Calculated properties

Formula; Space group; System; Theory; Remark; Result
cyclo[C(CHCH3)CHCHCHCH] adsorbate on the Al-terminated (100) surface of NiAl; -; -; detailed balance with unit sticking on RPBE//rev-vdW-DF2; the same calculation in rev-vdW-DF2 missed its lab check on binding energies; "desorption rate constant at 200 °C, log10(k/s⁻¹) -1.7; desorption rate constant at 300 °C, log10(k/s⁻¹) 1.9; desorption rate constant at 400 °C, log10(k/s⁻¹) 4.3"
unsaturated bond on three-coordinate Si (nearest neighbors Ge, O and Si) near the boundary between SiO2 and the (001) face of Si0.5Ge0.5 strained to the lattice parameter of Si; -; 0.7 Å into the Si0.5Ge0.5 from interface 2, total charge 0, reaction: Si-H + H2O → Si-OH + H2; RPBE; "one path at one site in one model; an end point may not be fully relaxed; not checked against measurements"; "reactant-state energy measured from the neutral passivated site and a gas-phase H2O molecule at infinite separation 0.79 eV; energy of the activated complex (ref. charge-neutral passivated site alone and free H2O) 2.34 eV; energy of the final state with respect to the neutral passivated site alone and a free H2O molecule 0.98 eV"
formation of MoO(OH)Br3 from MoO2Br2 and HBr via gas-phase addition; -; -; PW6B95-D3(BJ)//ωB97X-D3(BJ); not checked against measurements; heat of reaction ΔH at 298 K -0.7 kJ mol⁻¹
(101) face of alpha-cristobalite SiO2 carrying 4.9 hydroxyls per square nanometre as single silanols; -; "N atom (in a molecule with no bond to the surface; bonded to 2 C and Ta; one of 5 alike) of intact adsorbed Ta(NMe2)5, θ = 0.61 nm⁻²"; r²SCAN ΔSCF on r²SCAN+rVV10 geometries; "not checked against measurements; at best metastable, as a reacted form is lower"; "nitrogen 1s core-level binding-energy shift relative to N bonded to 2 C and Ta in gaseous Ta[N(CH3)2]5, mean of 5 atoms of this kind 0.00 eV; initial-state contribution to the N 1s core-level binding-energy shift relative to N bonded to 2 C and Ta in gaseous Ta(NMe2)5, averaged over 5 such atoms 0.53 eV; final-state (screening) part of the N 1s shift relative to N bonded to 2 C and Ta in gaseous Ta(NMe2)5, a mean over 5 such atoms -0.53 eV"
chlorinated α-Al2O3(0001), with 5.1 terminal Cl and 5.1 bridging OH per nm²; -; "C atom (in C4H13N2Si; bonded to 3 H and N; C-N 1.50 Å; one of 2 alike) of the adsorbed product of the step O-H* + SiH(NMe2)3 → O-SiH(NMe2)2* + HNMe2, coverage 0.73 per nm²"; r²SCAN+rVV10; the product may have lower forms; "d_C-H 1.09 Å; height h above the top non-H atom of the adsorbate-free slab 0.3 Å"
O1 Zn1; -; Cu_Zn, total spin moment of 2 μB in the +1 charge state and 1 μB in the 0 charge state; HSE06; "from an extrapolated curve; such values missed their lab check"; "E(q = +1, Req of q = 0) − E(q = +1, Req of q = +1) 0.58 eV; S (q = +1, from the q = 0 geometry) 14"
monoclinic Al8 Mo3; C2/m, #12; N_i–V_Al pair, Al(4i) vacancy, first neighbor Al at 2.68 Å, β = 101°; LAK + defect scattering theory; "not checked against measurements; only the initial slope, as a whole at.% may add far less; may not be converged with the cell's size"; direction-averaged residual resistivity per atomic percent in the dilute limit 4760 μΩ cm per at.%
cubic Y2O3; Ia-3, #206; V_Y, Y site type: 6 × O at mean 2.28 Å, spin polarization 0 μB at q = -1 and 1 μB at q = -2, metastable minimum used for q = -1; DD-r²SCAN; "one charge is never the lowest (negative U); a lower electronic state was found; one charge would lose its carrier to a band; such values missed their lab check"; photoluminescence linewidth at 0 K for recombination of a conduction-band electron with the defect in charge state -1 0.57 eV
wurtzite AlN doped with Y (16.7% of all cation sites), with the dopants restricted to alternating c-planes; -; free of stress, Al40Y8N48 per cell, easiest unconstrained route found for 180° polarization switching in 48 formula units; HSE06 on r²SCAN+rVV10 geometries; not checked against measurements; energy barrier to polarisation reversal, ΔEb 67.5 meV per formula unit
Au interstitial in a-TaB2; -; starting positions at the largest voids, after relaxation, mean over sites; r2SCAN; "not checked against measurements; a learned potential made the glass"; formation energy in the Au-rich limit (bulk Au reference) 2.11 eV
trigonal YOF; -; K_Y; DD-RSH-CAM; "the carriers may be the host's own; a charge may not be stable; the host's gap may be too wide"; "E(2+/+) - E_VBM 1.90 eV; E_CBM - E(2+/+) 6.62 eV"
CH3NCHC(CH2)O* → CH3NCH* + CH2CO* on the Ni/Si-terminated NiSi(010) surface (b < a < c); -; -; r²SCAN+rVV10//rev-vdW-DF2; not checked against measurements; reaction energy at infinite separation of the adsorbed species -0.10 eV
zinc-blende GaSb; F-43m; W on Ga's site, charge +1, 2 unpaired electrons, no free-carrier scattering, 1e20 defects/cm³; r²SCAN + T-matrix and Boltzmann transport; "this method missed its lab check on dopants that give free carriers; the defect's scattering is probably a little low; leaves out scattering by the defect's spin or reorientation"; "kL (T = 200 K) 26.0 W m⁻¹ K⁻¹; kL (T = 400 K) 15.3 W m⁻¹ K⁻¹; kL (T = 600 K) 10.7 W m⁻¹ K⁻¹"
the reaction Ru(CH2CHCHCH2)(PhEt)* + O* → Ru(PhEt)* + CH2CHCHCH2O* on Ru(10-15) precovered with 5.9 O per nm²; -; 1.69 nm² cell, PhEt: ethylbenzene; harmonic transition-state theory on RPBE//rev-vdW-DF2; "the layer rearranges into a higher form than its reference, and a lower one may exist; the search may have missed a lower arrangement of the layer; only an estimate, as no saddle converged; may be too fast, as any rise to the separated fragments isn't counted"; "log10 k_fwd (s⁻¹ per site, unit coverages) at 200 °C 8.1; log10 k_fwd (s⁻¹ per site, unit coverages) at 300 °C 8.9; log10 k_fwd (s⁻¹ per site, unit coverages) at 400 °C 9.5"
Ge(100)-(2×1) surface with every surface dimer terminated by one H per atom; -; "etch step Br(g) → Br (on its neighbour Ge), with none of the surface's bonds parted (the first reaction of Br• near the Ge-Ge back bond of (*Ge)GeBr3; once the site has reacted with 2 HBr), 1.28 nm² surface cell"; HSE06-D3(BJ)//r²SCAN+rVV10; "this method missed its lab check on barriers; a barrierless path may exist; a lower path may exist; another bond may react more easily; its electronic state is in doubt; semilocal DFT tends to lower or remove radicals' barriers; the etchant has already bound at the start; the saddle may be that of another motion"; ETS − EIS 0.53 eV
zinc blende Si0.5Ge0.5; -; Tc_Si, chemically ordered alloy, most stable configuration at every charge state; HSE06; not checked against measurements; "E(+/0) - E_VBM 0.04 eV; pressure coefficient of ε(+1/0) − EV -13 meV/GPa; pressure coefficient of the depth of the (+1/0) charge transition level below the conduction band edge -5 meV/GPa"